Crystal & Case & Method & Remark & Result \\
\hline
Al/Ru-terminated RuAl(110) with adsorbed COH & - & rev-vdW-DF2 & - & shortest adsorbate-to-substrate C–Ru bond distance 1.95 angstrom; shortest adsorbate-to-substrate C–Al bond distance 2.53 angstrom; carbon–oxygen bond length in the adsorbate 1.34 angstrom; oxygen–hydrogen bond length in the adsorbate 0.98 angstrom \\
HCO adsorbed on Ru(0001) precovered with 1.9 chd per nm² & 1.59 nm² cell, chd: 1,3-cyclohexadiene & rev-vdW-DF2 & an adsorbed state may be short-lived & shortest adsorbate-to-substrate C–Ru bond distance 1.98 angstrom; shortest adsorbate-to-substrate O–Ru bond distance 2.15 angstrom; carbon–hydrogen bond length in the adsorbate 1.12 angstrom; carbon–oxygen bond length in the adsorbate 1.28 angstrom \\